{"compound": "Pb2Lu2O5", "space_group": "P4/mmm", "system": "on the lattice of Ba2Lu2O5", "method": "DFT (PBEsol)", "electron effective mass [mₑ]": 0.25}
{"compound": "Gd3Pt2AuIn3", "space_group": "P-62m", "method": "PBEsol+SOC", "density of states N(E) averaged over approximately E_F ± 0.2 eV [states/eV per atom]": 0.570, "largest on-site spin moment [μ_B]": 6.755, "maximum absolute m_orb over all atomic sites [μ_B]": 0.045}
{"compound": "Te4Ti3", "space_group": "C2/m, no. 12", "system": "external pressure of 1.5 GPa", "method": "DFT (r2SCAN)", "V/N [Å³ per atom]": 23.8}
{"compound": "CaGe4O9", "space_group": "C2, no. 5", "system": "+1% biaxial strain parallel to (010)", "method": "evGW0@r²SCAN", "theoretical energy gap [eV]": 5.96}